When the reaction Si-N + HCl → Si-Cl + H-N of one molecule with one Si-N bond in Si2N2O glass (at one 1.87 Å bond picked for a low product, with the attacked Si bonded to 1 O and 3 N, and the leaving N to 3 Si at angles of 89° and 153° to the bond, in the product) is calculated with r2SCAN+rVV10 (remark: a learned potential made the glass), the Si–N distance for the scissile bond (attacked to departing atom) is 3.10 Å, the Si–Cl distance (attacked atom to the molecule's Cl) is 2.09 Å, the distance d(Cl–H) between the molecule's Cl and the H being transferred is 3.29 Å and the distance between the leaving N and the transferred H is 1.01 Å.